Computed values

| Compound | System | Theory | Result |
|---|---|---|---|
| cyclo[C(CH₃)(O)CHCHCHCH]* → CH₃C(O)CHCHCHCH* on Ru(0001) | - | RPBE//rev-vdW-DF2 | activation barrier from the adsorbed reactant 0.81 eV |
| VOCl3 adsorbed on hydroxylated α-Al2O3(0001), with 15.3 bridging OH per nm² | coverage 0.73 per nm², intact | r²SCAN+rVV10 | deformation energy of the surface 0.01 eV; deformation energy of the adsorbate 0.04 eV; interaction energy of the deformed adsorbate and surface -0.57 eV; nonlocal dispersion term of the adsorption energy -0.31 eV; zero-point energy change on adsorption 0.01 eV; highest harmonic wavenumber of the adsorbate 1091 cm-1 |